[GGA-PBE] BiSmCuO4 (I4mm), +2.4% axial strain in the [100] direction: cell length c = 12.60 Å, mass density = 8.203 g/cm3, average nearest-neighbor distance = 2.165 Å, shortest Cu–neighbor distance in the first coordination shell = 1.946 Å, longest Cu bond length in the first coordination shell = 2.018 Å, average strain perpendicular to the loading direction = -0.857 %
[GGA-PBE] K3TaNb2O9 (Cm), under biaxial strain of +1% in the (001) plane (remark: doubtful): hole effective mass (harmonic mean over directions) = 1.612 mₑ
[r2SCAN+D3(BJ)-ATM] hafnium titanate (C2/m), +3% (010) biaxial strain, out-of-plane dimension fixed: E_strain = 30.60 meV per atom, mean in-plane stress σ_∥ (positive = tensile) = 11.92 GPa
[GGA-PBEsol] NbW3C2N2 (Pmm2), +2% (001) biaxial strain, out-of-plane dimension fixed: D(E) averaged from about 0.2 eV below to about 0.2 eV above E_F = 0.245 states/eV per atom, E_strain = 24.04 meV per atom, mean in-plane stress σ_∥ (positive = tensile) = 17.98 GPa
[PET-OMAD-S (machine-learned potential)] Sn2ScIn (Fm-3m): single-crystal elastic constant C11 = 6.88 GPa, single-crystal elastic constant C12 = 81.24 GPa, single-crystal elastic constant C44 = 8.65 GPa
[GGA-PBEsol] 2H-aluminium phosphide: minimum optical phonon frequency ω_min at the Γ point (imaginary modes negative) = 98.94 1/cm, orientationally averaged electronic relative permittivity ε_r,∞ = 8.390 [observed: AlP (sphalerite, F-43m): electronic permittivity = 7.5 (derived from refractive index measurements)]
[PET-OMAD-S+D3(BJ) (machine-learned potential)] Cd3ZnSe4 (P3m1), +3% shear strain between [11-20] and [1-100]: E_strain = 1.001 meV per atom, shear stress component = 0.415 GPa
[MACE-MPA-0 (machine-learned potential)] Fe3TeO6 (R3) (remark: without LO-TO splitting): top zone-centre optical mode = 468 1/cm